## molybdenite (MoS₂) (P6₃/mmc), Mo-site Sc (Sc_Mo)
DD-RSH-CAM results
remark: less sure for a partly filled d or f shell; this method missed its lab check
(-2/-1) CTL below the CBM: 0.50 eV

## Sc(N(CH3)2)3 adsorbed on Al/Sc-terminated Al3Sc(111) precovered with 6.9 CH3 per nm², slab area 2.03 × 10⁻¹⁴ cm² per cell
rev-vdW-DF2 results
net atoms-in-molecules (AIM) charge of the adsorbate: -0.02 e
ΔΦ_ads: 0.27 eV
largest harmonic frequency of the adsorbed species: 2983 cm⁻¹

## HfZrO₄ (Pc), N–Si complex (N_O–Si_Hf), polar orthorhombic phase, Hf and Zr in alternate (001) planes, charge +2, spin 1/2, on the O site with 2 Hf and 2 Zr at a mean 2.19 Å, about C1 symmetry, nucleus: Hf with 7 O at 2.09 to 2.24 Å, 3.5 Å from the atom with the most spin
DFT-HSE06 results
remark: the isotropic part lacks core polarization
isotropic hyperfine coupling constant of ¹⁷⁷Hf: -4.73 MHz
¹⁷⁷Hf anisotropic hyperfine parameter b (A∥ = a + 2b): -0.34 MHz

## monoclinic HfO₂, Sc–Cu complex (Sc_Hf–Cuᵢ), charge-state-specific ground-state geometry
DFT-r2SCAN results
remark: not checked against measurements
ΔV_rel (q = +1, E_F = E_V): 5.8 Å^3
defect relaxation volume in charge state +1 at E_F = E_CBM: 6.7 Å^3

## diamond cubic Si, Sn–Te complex (Sn_Si–Te_Si), charge +1, spin 1/2, about C3v symmetry, nucleus: Si with 3 Si at 2.33 to 2.34 Å and 1 Te at 2.63 Å, with the most spin, mean of 3 alike
DD-PBE0 on HSE06 geometries results
remark: probably depends on the cell's size; the isotropic part lacks core polarization
A_iso(²⁹Si): -9.67 MHz
silicon-29 dipolar hyperfine coupling constant (A∥ − A_iso)/2: -9.78 MHz

## single Cr adatom on the Ag(111) surface
DFT-PBEsol results
remark: the same calculation in r2SCAN+rVV10 missed its lab check on metal adatoms
energy of adsorption from the free atom (negative for stable adsorption): -2.131 eV

## bare (0001) β-Si₃N₄, surface Si atom (bonded to 3 N, and to C of the adsorbate; 0.2 Å below the adsorbate-free surface's top heavy atom) beside intact adsorbed AlEt3, adsorbate coverage of 0.67 per nm²
r2SCAN+rVV10 results
remark: the surface is metastable, as it has a lower form; at best metastable, as a reacted form is lower
d_min(Si–N): 1.63 Å
longest Si-N bond distance: 1.82 Å
interatomic distance of the Si-C bond (substrate to adsorbate): 1.90 Å

## α-cristobalite SiO2(101) with 2.4 OSiMe3 and 2.4 OH per nm², Si atom (in a molecule with no bond to the surface; bonded to H and 3 N) of intact adsorbed SiH(NMe2)3, coverage 0.61 per nm²
r2SCAN ΔSCF on r2SCAN+rVV10 geometries results
remark: its lab check passed, but had no case like this; one of several forms of this termination
binding energy E_b of the silicon 2p3/2 level with respect to the vacuum level of the surface without adsorbates (calibrated to one measured line): 105.85 eV
Si 2p3/2 binding energy shift relative to the substrate peak: -1.99 eV
Si 2p3/2 XPS shift due to initial-state effects, measured from the substrate's own peak: -1.54 eV
core-hole screening contribution to the Si 2p3/2 BE shift relative to the substrate signal: -0.45 eV